Computed values

r2SCAN+rVV10 gives SnZrSiO₆ (space group Cccm, no. 66) a net magnetization of 0.0 Bohr magnetons per atom.
HSE gives MnV₄O₅ (manganese vanadium oxide) (space group C2/m, no. 12) a net magnetization of 0.0 Bohr magnetons per atom.